First-principles data

A (001) slab of Pt$_5$InSi (P4/mmm, no. 123) (outermost layer 2 Pt, subsurface Si) was studied in r2SCAN, where its workfunction equals 5.42 eV.